Computed values

Calculations on In5 Pd1 Y3 (space group P-62m) (-1.5% axial strain in the [1-100] direction) with r²SCAN+SOC yield a near-Fermi-level density of states (DOS, window half-width ≈ 0.2 eV) of 0.283 states/eV per atom, an E_strain of 1.732 meV/atom and a σ_uniaxial (tensile > 0) of -1.612 GPa.